DFT results

monoclinic PbWO4 (lead tungstate) (space group C2/c), neutral O self-interstitial, 24-atom supercell, referenced to the pure elements / revTPSS (remark: doubtful: it includes the strain energy of another functional's geometry) / E_f: 1.5 eV
W3S5Te, neutral W vacancy (next to 5 S and 1 Te) in a sheet, 27-atom cell, from the pure elements / DFT-PBEsol / E_f: 6.0 eV